DFT results

ZrSi<sub>2</sub>O<sub>6</sub> [#15]
functional: r²SCAN
ε<sub>∞</sub> (r2SCAN): 2.99

AgHgS [C2/m]
functional: r²SCAN
ε<sub>∞</sub> (r2SCAN): 8.35

CdAg<sub>2</sub>GeTe<sub>4</sub> [#82]
functional: r²SCAN
ε<sub>∞</sub> (r2SCAN): 11.75

La2MgO4 [Cmce]
functional: r²SCAN
ε<sub>∞</sub> (r2SCAN): 4.43

Zn<sub>4</sub>CdSe<sub>4</sub>S [#44]
functional: r²SCAN
ε<sub>∞</sub> (r2SCAN): 6.25

HfF<sub>4</sub> [#15]
functional: r²SCAN
ε<sub>∞</sub> (r2SCAN): 2.61

Ca2PN3 [Cmce]
functional: r²SCAN
ε<sub>∞</sub> (r2SCAN): 4.77

AlGeSe [#166]
functional: r²SCAN
ε<sub>∞</sub> (r2SCAN): 7.28